| crystal | space group | system | functional | remark | result |
|---|---|---|---|---|---|
| uncovered (-111) face of HfO2 in the monoclinic phase | - | one impact of a neutral 5 eV H atom, incident along the normal, aimed at a point 0.1 Å from the highest Hf atom, on a line that passes 1.69 Å from O at the top and 0.10 Å from Hf 0.9 Å below the top, slab at 0 K, depths below the host's highest atom, negative above it | r2SCAN molecular dynamics | one trajectory, not a mean | gain in potential energy (at 0.3 fs) -0.03 eV; gain in potential energy (at 2.3 fs) -0.08 eV; gain in potential energy (at 4.3 fs) -0.19 eV; gain in potential energy (at 6.3 fs) 0.09 eV; gain in potential energy (at 9.2 fs) 4.91 eV; gain in potential energy (at 10 fs) 3.70 eV |
| amorphous InGaZnO_x (In/Ga/Zn molar ratio 5/1/3) | - | O atom (bonded to 2 In and 1 Ga; 2.83 Å from the defect) at an O vacancy (charge +2; the missing O was bonded to 1 Ga and 2 Zn; nearest metals Zn at 2.4 Å, Zn at 2.5 Å, Ga at 2.7 Å, In at 2.9 Å and Ga at 3.4 Å) | HSE06 on r2SCAN geometries | such values missed their lab check; a learned potential made the glass | quadrupole coupling C_Q of ¹⁷O 5.70 MHz |
| gas-phase ion-pair formation e⁻ + BMe(OMe) → BMe⁺ + OCH3⁻ + e⁻ | - | - | r2SCAN-D4//ωB97X-D3(BJ) | not checked against measurements | thermochemical threshold energy at 0 K 11.84 eV |
| a-Al2O3 (7.2 F/nm²) | - | Al atom (bonded to 2 C, and to F of the surface) of intact adsorbed AlEt3, adsorbed at an areal density of 0.90/nm² | r2SCAN+rVV10 | one small patch, and a learned potential made the glass; the surface is metastable, as it has a lower form; partly dissociated, with a bond stretched by over 18%; a bond of the surface opens | shortest bond length Al-C 1.94 Å; longest bond length Al-C 1.95 Å; bond length Al-F (to the surface) 1.82 Å; height above the adsorbate-free surface's top heavy atom 1.6 Å |
| amorphous InGaZnO_x (In/Ga/Zn molar ratio 3/1/1) | - | In atom (bonded to 5 O; 3.67 Å from the defect) at an O vacancy (charge +2; the missing O was bonded to 2 In and 1 Zn; nearest metals In at 2.6 Å, In at 2.6 Å, Zn at 2.9 Å, Ga at 3.1 Å and In at 3.5 Å) | r²SCAN | not checked against measurements; a learned potential made the glass; includes a lasting rearrangement of the glass; without the cell's charged background, about 0.2 eV higher per unit of positive charge; with the core hole its sign may differ | initial-state In 1s binding-energy shift (relative to its element's mean in the defect-free film) -0.13 eV; initial-state In 1s binding-energy shift (relative to the same atom without the defect) -0.02 eV |
| V_O–N complex near the a-Al2O3/a-In3GaZn2O8 interface | - | a-Al2O3 side of interface 1, d = 0.4 Å | HSE06 | one site in one model; not checked against measurements | binding energy (positive if bound) relative to a free N atom (charge +1 before and after) 4.38 eV; binding energy (positive if bound) relative to a free N atom (charge 0 before and after) 5.52 eV |
| the gas-phase reaction GeH3(NiPr2) → GeH3(NHiPr) + propene | - | - | CCSD(T)//PBE0-D3(BJ) | not checked against measurements | activation enthalpy at 298 K (one step) 265.0 kJ/mol |
| bare (110)-oriented tungsten surface | - | ordered monolayer of the amine C10H6F17N (R-NH2 → RNH2*, R = 1H,1H,2H,2H-perfluorodecyl), surface density 2.36 molecules per nm², 1 in each cell | r2SCAN+rVV10 on rev-vdW-DF2 geometries | this kind of calculation missed its lab check; such changes were mostly too negative | change in work function on coating -1.39 eV |
| bare Rh(111) | - | Al atom (in C4H10AlO; bonded to O and C, and to 2 Rh of the surface) of reacted AlMe2(OiPr) (split into C4H10AlO (on Rh) and CH3 (on Rh)), coverage 1.01 per nm² | PBEsol ΔSCF on r2SCAN+rVV10 geometries | its lab check passed, but had no case like this; its calibration, in a metal, may not carry over; other products may be lower | core-level Al 2p3/2 binding energy (from the Fermi level, calibrated to one measured line) 72.36 eV |
| gas-phase reaction Zn(C2H5)2 + N2H4 → Zn(NH2NH)(C2H5) + C2H6 | - | - | r2SCAN-D4//ωB97X-D3(BJ) | - | reaction enthalpy at 298 K -48.7 kJ/mol |
| alpha-quartz SiO2 | - | Al–Cu defect pair (Al_Si–Cu_i), charge -1, spin 1/2, about C2 symmetry, nucleus: Al with 4 O at 1.69 to 1.75 Å, part of the defect, 2.7 Å from the atom with the most spin | r2SCAN on HSE06 geometries | this charge is never the stable one; the isotropic part lacks core polarization | isotropic ²⁷Al hyperfine coupling a 3.85 MHz; axial ²⁷Al hyperfine coupling b (A∥ = a + 2b) 0.23 MHz |
| hexagonal La2O3 | - | La-vacancy-assisted migration of La-site In, path: the lowest for long-range travel within one plane, charge -3 | r²SCAN | a rival form or path lies close; not checked against measurements | migration barrier at a hydrostatic volume change of -1.5% 1.491 eV; migration barrier at a hydrostatic volume change of +1.5% 1.458 eV; migration barrier at -2% biaxial strain in the (001) plane 1.173 eV; migration barrier at +2% biaxial strain in the (001) plane 1.605 eV; migration barrier at -1% strain under uniaxial stress along [100] in the most favourable orientation 1.385 eV; migration barrier at +1% strain under uniaxial stress along [100] in the most favourable orientation 1.454 eV |
| InN (0001) growth surface, 2×2, with N adatoms and H surface coverage | - | reaction GaCl(g) → GaCl* (adsorption of a growth species), 1.30 nm² surface cell | HSE06-D3(BJ)//r2SCAN+rVV10 | not checked against measurements; a bond of the slab itself opens | adsorption energy (negative if bound) -1.99 eV |
| SiBrI on Si-terminated Mo3Si(110) | - | - | RPBE//rev-vdW-DF2 | the same calculation in rev-vdW-DF2 missed its lab check; some starts fell apart, so it may be short-lived | formation energy (against HBr(g), SiH4(g), HI(g) and H2(g)) -1.94 eV |
| NbAs | I41md | free-standing 1.77 nm thick (001) film, 12 atomic layers, unlike faces with the top one Nb-terminated, 300 K, current along the less conductive in-plane <100> axis | RPBE on rescaled r2SCAN geometries | not checked against measurements | ballistic conductance per width 5.93 G₀/nm; ballistic conductance per cross-sectional area 0.258 ×10¹⁵ S/m²; ratio to the bulk's ballistic conductance per area 4.83; ratio to the bulk's conductivity (at the same constant relaxation time) 3.34; share of the ballistic conductance in the majority spin channel 50 % |
| gas-phase dissociation Hf(NEt2)3 → Hf(NEt2)2 + NEt2 | - | - | PBE0-D3(BJ)//ωB97X-D3(BJ) | not checked against measurements | bond dissociation energy at 0 K 3.95 eV |
| 2H-WSe2 | P63/mmc | interstitial P | DD-RSH-CAM | - | distance from the P atom to its nearest neighbour, Se (charge 0) 2.08 Å; distance from the P atom to its nearest neighbour, Se (charge -1) 2.05 Å |
| dissociative (e,2e) reaction of gas-phase POI leading to neutral PI and the O⁺ ion | - | - | PBE0-D3(BJ)//ωB97X-D3(BJ) | not checked against measurements | thermochemical threshold energy at 0 K 19.88 eV |
| In-substituted Al0.67Sc0.33N in the zinc blende structure, with an In cation site fraction of 4.17% | - | zero stress, one Al30Sc16In2N48 special quasirandom structure (SQS) | LDA | not checked against measurements | energy relative to the wurtzite phase 98.3 meV per formula unit |
| amorphous In-Ga-Zn oxide (In:Ga:Zn = 1:1:2) | - | O atom (bonded to 3 In and 1 Zn; 3.44 Å from the defect) at interstitial H (charge +1; as a hydroxyl; nearest metals Zn at 2.4 Å, Zn at 2.6 Å, Zn at 2.9 Å, In at 2.9 Å and In at 3.4 Å) | LAK on r2SCAN geometries | such values missed their lab check; a learned potential made the glass | quadrupole coupling C_Q of ¹⁷O 1.51 MHz |
| BHCl* → BCl* + H* on Mo(110) | - | - | r2SCAN+rVV10//rev-vdW-DF2 | not checked against measurements | reaction energy (each species adsorbed separately) -0.15 eV |
| (100) surface of LiF | - | reaction Li* + CH3CN(g) → Li(CH3CN)* at a top Li atom (originally bonded to 5 F), 1.18 nm² surface cell | ωB97M-V//r2SCAN+rVV10 | not checked against measurements | reaction energy of the ligand's uptake -0.32 eV |
| decomposition of adsorbed Hf(HBr)NBr to adsorbed HfNBr and adsorbed HBr on Hf/N-terminated HfN(100) | - | - | harmonic transition-state theory on rev-vdW-DF2 | this method missed its lab check on barriers; the program warned about an electronic state; freeing the products takes more than this barrier; a reactant or product has no intact minimum; further bonds break past the saddle | log10 of the forward rate constant in s⁻¹ (200 °C) 9.6; log10 of the forward rate constant in s⁻¹ (300 °C) 10.2; log10 of the forward rate constant in s⁻¹ (400 °C) 10.6 |
| CH2NH* decomposition to CH2* + NH* on an Ni-terminated δ-Ni2Si(100) slab with axes labelled so that b < a < c | - | - | harmonic transition-state theory on r2SCAN+rVV10//rev-vdW-DF2 | the same calculation in rev-vdW-DF2 missed its lab check on barriers | log10 of the forward rate constant in s⁻¹ (200 °C) -1.3; log10 of the forward rate constant in s⁻¹ (300 °C) 1.2; log10 of the forward rate constant in s⁻¹ (400 °C) 3.0; log10 of the backward rate constant in s⁻¹ (300 °C, per site at unit coverages) 2.3; log10 of the reaction probability per collision from the gas (300 °C) -1.2 |
| cubic diamond (C) | - | Co at a substitutional site, q = +1 | PBEsol (partly with r2SCAN force constants) + T-matrix | not checked against measurements; from a small supercell, whose images affect the defect strongly | resonant phonon-scattering frequency 7.6 THz |
| V_O with 2 added H near the a-Al2O3/a-InGa3Zn2O8 interface | - | a-Al2O3 side of interface 1, d = 1.2 Å | HSE06 | one site in one model; a nearby site is lower; a lower state of another sort isn't counted; includes a wider rearrangement of the stack; a lower structure may be missing; the passivant doesn't stay bonded at the defect; its depth differs with its charge; not checked against measurements | binding energy (positive if bound) relative to 2 free H atoms (Fermi level at the VBM of amorphous InGa3Zn2O8) 10.37 eV; binding energy (positive if bound) relative to 2 free H atoms (Fermi level at mid-gap of amorphous InGa3Zn2O8) 7.51 eV |
| electron-induced heterolytic cleavage IrO2F → IrOF⁺ + O⁻ in the gas phase | - | - | B2GP-PLYP-D3(BJ)//ωB97X-D3(BJ) | not checked against measurements; spin-contaminated | thermochemical threshold energy at 0 K 13.98 eV |
| Ge | P63/mmc | Pb on Ge's site at the I3 (T2) stacking fault on (0001), charge 0 | HSE06 on r2SCAN geometries (VASP) | not checked against measurements | segregation energy (on the site nearest the fault plane, negative if bound) 0.001 eV |
| H2O adsorption complex on clean Ta(110) | - | adsorbed without dissociation, 0.81/nm² | vdW-DF2 | the same calculation in r2SCAN+rVV10 missed its lab check; at best metastable, as a reacted form is lower in r2SCAN+rVV10 | adsorption energy (negative if bound) -0.47 eV |
| In2O3 in the amorphous state | - | In atom (bonded to 6 O at 2.09 to 2.41 Å), quenched sample no. 1, free of defects | r²SCAN | such values missed their lab check, which had only other elements; a learned potential made the glass | quadrupole coupling C_Q of ¹¹⁵In 262 MHz; field-gradient asymmetry η 0.57 |
| intermediate of the gas-phase ligand exchange Ir(C2H4)2Cp + AlH3 → IrH(C2H4)2 + AlH2Cp | - | in the singlet state, with the new bonds and those yet to be cleaved | ωB97M-V//ωB97X-D3(BJ) | not checked against measurements | enthalpy at 298 K relative to the separated reactants -68.1 kJ/mol |
| polar dissociation of an isolated WO2(OH) molecule to WO2⁺ and OH⁻ by electron impact | - | - | r2SCAN-D4//ωB97X-D3(BJ) | not checked against measurements | thermochemical threshold energy at 0 K 12.42 eV |